DFT results

Formula	Space group	System	Functional	Specific surface energy [J m⁻²]
Li$_{2}$ZnGeTe$_{4}$ (100)	I$\bar{4}$	-	r²SCAN+rVV10	0.44
Cu$_{3}$BS$_{4}$ (102)	I$\bar{4}$2m	-	r²SCAN	0.53
Ca4RuO6	R-3c	(21-31) surface	r²SCAN	1.26
Co-Ir compound Co$_{2}$Ir	Cm	(001) surface	r²SCAN+rVV10	2.77